{"formula": "Pb2CdTe3", "sg": "P-3m1", "case": "(10-10) face, thickness t = 11.6 Å", "xc": "N12-SX", "calculated band gap [eV]": 1.03}
{"formula": "LaIrSb", "sg": "P-62m", "xc": "MACE-MPA-0 (machine-learned potential)", "shear modulus (Hill average) [GPa]": 35.65, "Young's modulus (Hill average) [GPa]": 95.57, "elastic constant C11 [GPa]": 144.7, "elastic constant C12 [GPa]": 75.29, "elastic constant C13 [GPa]": 77.31, "elastic constant C33 [GPa]": 150.3}
{"formula": "Ba2BiTaO6", "sg": "C2/m", "case": "barium-site strontium (Sr_{Ba}), 1/8 substitution", "xc": "r2SCAN", "substitution energy [eV]": 0.07}
{"formula": "AgSbTe2", "sg": "P-3m1", "case": "neutral silver vacancy (V_{Ag}) (site 1 of 2), simulation box of 36 atoms", "xc": "r2SCAN", "mean outward shift of the defect site's first shell of neighbours [Å]": 0.094, "largest shift of a host atom [Å]": 0.118}
{"formula": "TiTaSi", "sg": "P31m", "case": "neutral Ti-on-Ta antisite, 27-atom cell", "xc": "r²SCAN+SOC", "density of states within about 0.4 eV of the Fermi level [states/eV per atom]": 0.709}
{"formula": "Zn2Al7", "sg": "P-31m", "xc": "MACE-MPA-0 (machine-learned potential)", "volume [Å³ per atom]": 16.3}
{"formula": "YSi3", "sg": "I4/mmm", "case": "yttrium-site titanium (Ti_{Y}) (site 2 of 2), 12.5% Ti doping", "xc": "HSE06", "density of states within about 0.4 eV of the Fermi level [states/eV per atom]": 0.334}
{"formula": "La4Y6Pd3Pt", "sg": "P1", "xc": "PBEsol", "density of states within about 0.4 eV of the Fermi level [states/eV per atom]": 1.153, "energy of mixing from La2Y3Pt2 and La2Y3Pd2 in the C2/m structure [meV/atom]": -0.365}
{"formula": "Tl2HgSiSe4", "sg": "I-42m", "case": "(100) face, thickness t = 11.9 Å", "xc": "HSE06", "calculated band gap [eV]": 1.57}
{"formula": "VMo8", "sg": "I4/mmm", "case": "(100) face, thickness t = 9.3 Å", "xc": "SevenNet-0 (machine-learned potential)", "surface energy [J/m²]": 3.06}
{"formula": "Sc4Au3Ge", "sg": "R-3m", "case": "neutral gold vacancy (V_{Au}) (next to 6 Au and 8 Sc), simulation box of 32 atoms", "xc": "HSE06", "density of states within about 0.4 eV of the Fermi level [states/eV per atom]": 0.483}
{"formula": "Hg4S3Se", "sg": "P3m1", "case": "selenium-site antimony (Sb_{Se}) (site 2 of 2), 1/6 substitution", "xc": "r²SCAN+D3(BJ)", "substitution energy [eV]": 1.44}